Task: estimate the PET-OMAD-S (machine-learned potential) result for monoclinic WMo₃Te₃S₂Se₃ (space group Pm) (remark: doubtful: it includes the strain energy of another functional's geometry).
Answer: ΔH_f -0.5 eV atom⁻¹

Q: What does PBE give for the (110) surface of L10 MnGa (space group P4/mmm) (11.5 Å film)?
A: The near-Fermi-level density of states (DOS, window half-width ≈ 0.2 eV) is 0.655 states/eV per atom, the spin polarization around the Fermi energy is -18.71 % and the largest single-site spin moment (m_max) is 3.268 μB.

Task: estimate the HSE06 result for sulfur-site arsenic in a sheet of ZrS₂ (zirconium(IV) sulfide) (12.5% As-doped, at an in-plane biaxial strain of +1%).
Answer: calculated ε(lowest unoccupied) − ε(highest occupied) 0.000 eV

Task: estimate the MS2 result for sulfur-site antimony (next to 1 Mg and 3 Zn) in rhombohedral Mg₂CdZnS₄ (space group R3m) (substituted fraction x = 1/16) (remark: doubtful: the moment doesn't fit the electron count, so bands are partly filled on this k-mesh).
Answer: total spin magnetic moment of the cell 0.768 μB and largest single-site spin moment (m_max) 0.191 μB

Q: What does MACE-MPA-0 (machine-learned potential) give for In2SeS (space group C2/m) (remark: doubtful: it includes the strain energy of another functional's geometry)?
A: The ΔH_f is -0.5 eV atom⁻¹.

Task: estimate the PBEsol result for the (100) surface of Si3C2Ge (space group I-4m2) (9.8 Å film).
Answer: average nearest-neighbor distance 1.961 Å, separation of the film's two opposite outermost atomic planes 9.604 Å and minimum interatomic distance 1.811 Å

Q: What does PET-OMat-S (machine-learned potential) give for the (100) surface of TiNiSi2 (space group Pmn21) (7.6 Å film)?
A: The specific surface energy is 1.4 J/m2.

Q: What does AM05 give for titanium-site tin in rhombohedral VTiCN (space group R3m) (with 25% tin)?
A: The near-Fermi-level density of states (DOS, window half-width ≈ 0.4 eV) is 0.486 states/eV per atom.

Task: estimate the AM05 result for silicon-site arsenic (next to 3 Ni and 6 Pd) in trigonal Pd₃Ni₃GeSi₂ (space group P3) (substituted fraction x = 1/6) (remark: doubtful: it includes the strain energy of another functional's geometry).
Answer: energy of substitution 1.1 eV

Task: estimate the r2SCAN+SOC result for a neutral niobium-on-bismuth antisite defect in cubic Nb₆BiSb (space group Pm3̄) (32-atom host supercell).
Answer: near-Fermi-level density of states (DOS, window half-width ≈ 0.4 eV) 0.734 states/eV per atom

Task: estimate the r2SCAN result for rock-salt niobium(IV) carbide (space group Fm3̄m).
Answer: near-Fermi-level density of states (DOS, window half-width ≈ 0.2 eV) 0.345 states/eV per atom and average Fermi velocity 8.595 10⁵ m/s

Q: What does PBE give for a neutral missing silicon atom in C54 titanium disilicide (space group Fddd) (36-atom host supercell)?
A: The near-Fermi-level density of states (DOS, window half-width ≈ 0.4 eV) is 0.459 states/eV per atom.

Task: estimate the r2SCAN result for an atomically thin sheet of HfZrS₂Te₂.
Answer: WF 5.1 eV

Q: What does HSE06@PBE give for the (110) surface plane of rock-salt lithium chloride (9.1 Å thick film)?
A: The calculated min. direct gap is 6.271 eV.
Measurements on bulk LiCl (rock salt, Fm-3m) find a band gap of 9.4 eV (mostly low-temperature values).

Q: What does PBE+D3(BJ) give for a neutral Se vacancy in MoVS3Se (space group P3m1) (24-atom cell)?
A: The near-Fermi-level density of states (DOS, window half-width ≈ 0.4 eV) is 0.376 states/eV per atom, the spin polarization around the Fermi energy is -24.84 %, the total spin magnetic moment of the cell is 3.095 μB and the largest single-site spin moment (m_max) is 0.707 μB.

Q: What does LDA give for a sheet of YBr3 (space group C2/m) (2 layers)?
A: The ionization potential (IP) is 7.5 eV.